{"compound": "Cl11FeMg2Rb4", "space_group": "Amm2", "method": "r2SCAN+U+rVV10", "ΔEf [eV per atom]": -1.95}
{"compound": "BiNSm3", "space_group": "Pm-3m", "method": "r2SCAN", "ΔEf [eV per atom]": -1.07}
{"compound": "LuO4Sb", "space_group": "P-1", "method": "r2SCAN", "ΔEf [eV per atom]": -2.60}
{"compound": "Cl3NiRb", "space_group": "Pm-3m", "method": "r2SCAN+rVV10", "ΔEf [eV per atom]": -1.60}
{"compound": "HfSb3SnZr4", "space_group": "C2/m", "method": "r2SCAN", "ΔEf [eV per atom]": -0.71}
{"compound": "BaP2S4Si3", "space_group": "P21", "method": "r2SCAN+rVV10", "ΔEf [eV per atom]": -0.90}
{"compound": "Cu3Nb2O8", "space_group": "P-1", "method": "r2SCAN", "ΔEf [eV per atom]": -1.88}
{"compound": "GdMg4Au4", "space_group": "I4/mmm", "method": "r2SCAN", "ΔEf [eV per atom]": -0.60}